First-principles data

Q: What does PBEsol + defect scattering theory give for the rearranged configuration of H initially on the Al site in CuAl [#12] (initial position: Al(4i), nearest Cu at 2.50 Å, β = 125°) (remark: not checked against measurements; a host atom left its site as it relaxed)?
A: The Δρ_0,avg/c in the dilute limit is 6.65 μΩ cm per at.%.

Task: estimate the RPBE + defect scattering theory result for a complex of hydrogen in an interstitial position and a vacancy on the scandium sublattice in scandium trialuminide [#221] (in a hole beside the vacant site) (remark: not checked against measurements).
Answer: dilute-limit defect resistivity per at.% 12.5 μΩ cm per at.%